Calculated properties

binary-encounter-Bethe (BEB) theory on G0W0 levels//ωB97X-D3(BJ) predicts that gaseous CHFI (name: fluoroiodomethyl radical) (remark: this method missed its lab check) has a peak total electron-impact ionisation cross-section of 8.42 Å².
DFT-HSE06 gives an Ag substitutional on Ti (Ag_Ti) in tetragonal perovskite barium titanate (remark: the perfect host is probably unstable at 0 K; less sure for a partly filled d or f shell; a charge may not be stable; the host's gap is unsure) a (0/+1) defect level above the top of the valence band of 0.38 eV, a (0/+1) defect level below the bottom of the conduction band of 2.97 eV, a (-1/0) defect level above the top of the valence band of 0.44 eV and a (-1/0) defect level below the bottom of the conduction band of 2.90 eV.
r²SCAN+rVV10//rev-vdW-DF2 predicts that the elementary step CoCl₂* → CoCl* + Cl* on CoSi(100) (Co/Si termination) precovered with 8.5 Cl nm⁻² (lateral cell area: 1.17 nm²) (remark: this method puts whole depositions too far uphill; the surface itself rearranges; the energy of spin polarization is rev-vdW-DF2's; the layer rearranges into a higher form than its reference, and a lower one may exist; an adsorbed state may be short-lived; the products may have a lower form, or attract; the slab's lower magnetic state isn't used; may be off by tenths of an eV, from the treatment of spin) has a ΔEr (each adsorbed species calculated separately) of 0.67 eV.
HISS predicts that a normal Hf-O bond at the orthorhombic HfO₂(100)/amorphous SiO₂ interface (0.6 Å into the orthorhombic HfO2 from interface 1, total charge 0, reaction: Hf-O + H2O → Hf-OH + H-O) (remark: one path at one site in one model; a route with other bond changes is lower; not checked against measurements) has an Ea,fwd of 0.95 eV and an Ea,rev of 0.89 eV.
DD-RSH-CAM predicts that a Ce substitutional on Al (Ce_Al) in cubic ordered Ga₀.₇₅Al₀.₂₅P (space group P-43m) (alloy with an ordered atomic arrangement) has a nearest-neighbour distance dNN of Ce (neighbour: P), charge 0 of 2.70 angstrom and an off-center displacement of Ce (charge state 0) of 0.12 angstrom.
HSE06 ΔSCF on r²SCAN+rVV10 geometries predicts that a C atom (bonded to H, 2 C and Ru; C-C 1.44 to 1.49 Å, C-Ru 2.22 Å; one of 2 alike) of intact adsorbed Ru(EtCp)2 on clean Ge(100)-p(2×2) with buckled dimers (adsorbate coverage of 0.78 per nm²) (remark: not checked against measurements; partly dissociated, with a bond stretched by over 18%) has a core-level C 1s binding-energy shift (relative to C bonded to H, 2 C and Ru in gaseous Ru(EtCp)2, the higher in binding energy of 2 such) of -0.92 eV.
DFT-r2SCAN gives a near-interface Si dangling bond backed by three C, Al₂O₃ on 4H-SiC(0001) (0.9 Å into the 4H-SiC from interface 1, the Si face, (0001), of 4H-SiC against Al2O3, total charge -1, reaction: among the atoms of Si-H + H in a bond of the channel, a step that breaks C-H, Si-H, O-Al and Al-O and forms Si-C, Si-H, O-Al, Al-O, Al-H, Al-O, O-Al and Al-H) (remark: one path at one site in one model; not checked against measurements) an energy of the initial state relative to the neutral dangling bond alone, H2 in the gas and an electron at the conduction edge of 4H-SiC of 1.63 eV and an energy of the final state relative to the neutral dangling bond alone, H2 in the gas and an electron at the conduction edge of 4H-SiC of -0.89 eV.
r²SCAN+rVV10 gives the etch step *OH + *OH → *O + H2O(g) (H2O forming from OH and a neighbouring OH; once the site has reacted with 2 HF) on bare monoclinic ZrO₂(001) slab (1.07 nm² slab model) (remark: the surface is metastable, as it has a lower form; so low a frequency is only rough) a TS imaginary frequency (lower bound) of 85 1/cm.
r²SCAN+rVV10 predicts that initially clean Ag(100) after adsorption of 24.1 F atoms per nm² (A = 1.33 nm² per surface cell) (remark: a rebuilt layer, which a real surface needn't reach) has a broken backbonds per supercell of 92.
DFT-r2SCAN gives Al3Sc (space group Pm-3m) (L12 structure, in tension along [211], other stresses relaxed) (remark: past the first instability in r2SCAN) an elastic strain energy per atom under a tensile strain of 17.5% of 176.4 meV per atom, an elastic strain energy per atom under a tensile strain of 20% of 214.3 meV per atom, an elastic strain energy per atom under a tensile strain of 22.5% of 253.2 meV per atom, an elastic strain energy per atom under a tensile strain of 25% of 292.0 meV per atom and an elastic strain energy per atom under a tensile strain of 27.5% of 329.6 meV per atom.
DD-PBE0 on HSE06 geometries predicts that the K–Al complex (Kᵢ–Al_Si) in quartz (silica) (space group P3₂21) (charge +1, spin 1/2, about C1 symmetry, nucleus: O with 2 Si at 1.61 to 1.63 Å, 4.84 Å from the atom with the most spin) (remark: HSE06, which gave the structure, may spread the hole too far) has an isotropic ¹⁷O HFCC of -5.13 MHz, a ¹⁷O anisotropic HFCC A_aniso (A∥ = A_iso + 2A_aniso) of -1.58 MHz, an electric quadrupole interaction constant eQV_zz/h of O-17 of -5.54 MHz and an integrated spin magnetization in the atom's Voronoi volume of 0.008 electrons.
r²SCAN molecular dynamics gives the recoil ejection of HfF from the surface of reconstructed clean m-HfO₂(001) surface, subsequently with O exchanged for 2 F (0.9 per nm²) (18.98 eV recoil along the outward surface normal applied to HfF as a unit, bridging ligands included, 5 Hf-O and 1 F-Hf surface bonds, Hf 1.20 Å beneath the topmost atom, 1.06 nm² supercell, T = 0 K, single MD trajectory) a rise in potential energy 13.65 fs into the simulation of 2.10 eV, a rise in potential energy 24.95 fs into the simulation of 4.21 eV, a rise in potential energy 39.68 fs into the simulation of 6.00 eV, a rise in potential energy 55.91 fs into the simulation of 8.05 eV, a rise in potential energy 73.56 fs into the simulation of 9.72 eV and a rise in potential energy 95.94 fs into the simulation of 11.03 eV.